Computed values

Task: estimate the HSE06 result for Na₂PoO₂(OH)₄ [C2/c].
Answer: theoretical minimum direct energy gap 3.17 eV, theoretical Eg^SOC 3.21 eV and theoretical min. direct gap (incl. SOC) 3.21 eV

Task: estimate the HSE06 result for half-Heusler YNiBi.
Answer: theoretical minimum direct energy gap 1.19 eV, theoretical Eg^SOC 0.16 eV and theoretical min. direct gap (incl. SOC) 0.86 eV

Task: estimate the HSE06 result for Cs₂PtP₂ [Cmcm].
Answer: theoretical minimum direct energy gap 1.71 eV, theoretical Eg^SOC 1.46 eV and theoretical min. direct gap (incl. SOC) 1.67 eV

Task: estimate the r2SCAN result for NdCoH₆ [R3̄m] (remark: 4f levels left out).
Answer: theoretical minimum direct energy gap 2.21 eV

Task: estimate the HSE06 result for BaZrSe3 [Pnma].
Answer: theoretical minimum direct energy gap 0.96 eV and theoretical Eg^SOC 0.90 eV

Task: estimate the HSE06 result for FeTiWO₆ [P4₂nm].
Answer: theoretical minimum direct energy gap 1.62 eV and theoretical Eg^SOC 1.53 eV

Q: What does HSE06 give for RbHgRhCl₆ [P312]?
A: The theoretical minimum direct energy gap is 3.62 eV, the theoretical Eg^SOC is 3.57 eV and the theoretical min. direct gap (incl. SOC) is 3.59 eV.

Task: estimate the HSE06 result for K₂Sc₂Bi₂O [I4/mmm].
Answer: theoretical minimum direct energy gap 0.22 eV, theoretical Eg^SOC 0.26 eV and theoretical min. direct gap (incl. SOC) 0.29 eV

Task: estimate the HSE06 result for BaTm2Se4 [Pnma] (remark: 4f levels left out).
Answer: theoretical minimum direct energy gap 2.10 eV

Q: What does HSE06 give for PbMg3Br8 [R-3m]?
A: The theoretical minimum direct energy gap is 4.64 eV, the theoretical Eg^SOC is 3.63 eV and the theoretical min. direct gap (incl. SOC) is 4.10 eV.

Task: estimate the HSE06 result for C7H13N3O3 [P21].
Answer: theoretical minimum direct energy gap 5.21 eV and theoretical Eg^SOC 5.21 eV

Task: estimate the r2SCAN+U result for CsNaNpI6 [P-31c].
Answer: theoretical minimum direct energy gap 1.57 eV and theoretical Eg^SOC 1.41 eV

Q: What does HSE06 give for LiAlTeSe [Cc]?
A: The theoretical minimum direct energy gap is 3.30 eV, the theoretical Eg^SOC is 3.15 eV and the theoretical min. direct gap (incl. SOC) is 3.15 eV.

Task: estimate the r2SCAN result for Cs₂RuF₈ [C2/m].
Answer: theoretical minimum direct energy gap 1.96 eV

Q: What does HSE06 give for CuInHfTe₃ [P2₁/m]?
A: The theoretical minimum direct energy gap is 0.64 eV, the theoretical Eg^SOC is 0.32 eV and the theoretical min. direct gap (incl. SOC) is 0.55 eV.

Task: estimate the HSE06 result for Ba₂FeO₄ [Pnma].
Answer: theoretical minimum direct energy gap 2.46 eV

Q: What does HSE06 give for Ba2Cu2UTe5 [C2/m]?
A: The theoretical minimum direct energy gap is 1.17 eV.

Task: estimate the HSE06 result for AlCrSe3 [Pnma].
Answer: theoretical minimum direct energy gap 1.93 eV

Task: estimate the r2SCAN+rVV10 result for C18H20N4O8 [P-1].
Answer: theoretical minimum direct energy gap 2.25 eV

Q: What does HSE06 give for manganese(IV) oxide [R3̄m]?
A: The theoretical minimum direct energy gap is 3.47 eV.
Experimentally, MnO2 (β, P42/mnm) has a band gap of 0.26 eV.

Task: estimate the r2SCAN+rVV10 result for C₂₀H₂₀F₄N₈O₁₀ [P1̄].
Answer: theoretical minimum direct energy gap 3.33 eV

Task: estimate the HSE06 result for Cs₂K₄Mg₂O₅ [C2/m].
Answer: theoretical minimum direct energy gap 3.35 eV and theoretical Eg^SOC 3.32 eV

Task: estimate the HSE06 result for copper monoxide [I4/m].
Answer: theoretical minimum direct energy gap 3.07 eV

Task: estimate the HSE06 result for C₄H₁₂O₁₀Sr [P1̄].
Answer: theoretical minimum direct energy gap 6.23 eV and theoretical Eg^SOC 6.13 eV

Q: What does HSE06 give for PbGdCuS₃ [Cmcm]?
A: The theoretical minimum direct energy gap is 2.55 eV and the theoretical Eg^SOC is 2.11 eV.

Q: What does HSE06 give for LiV2O4 [R-3m]?
A: The theoretical minimum direct energy gap is 0.41 eV.

Task: estimate the HSE06 result for usovite-type Ba₂CaCoFe₂F₁₄.
Answer: theoretical minimum direct energy gap 4.21 eV

Q: What does HSE06 give for AgGaI₃Br [P1]?
A: The theoretical minimum direct energy gap is 3.49 eV, the theoretical Eg^SOC is 3.19 eV and the theoretical min. direct gap (incl. SOC) is 3.19 eV.

Q: What does r2SCAN+rVV10 give for Ba₂CePaSb₄ [P2/m]?
A: The theoretical minimum direct energy gap is 0.10 eV and the theoretical Eg^SOC is 0.10 eV.

Task: estimate the HSE06 result for Na₂Am(CO₃)(PO₄) [P2₁/m].
Answer: theoretical minimum direct energy gap 3.21 eV

Task: estimate the HSE06 result for C₂₈H₂₈N₂NiO₂S₄ [P1̄].
Answer: theoretical minimum direct energy gap 3.12 eV

Task: estimate the r2SCAN result for CeEr₃S₆ [P2₁/m] (remark: 4f levels left out).
Answer: theoretical minimum direct energy gap 0.45 eV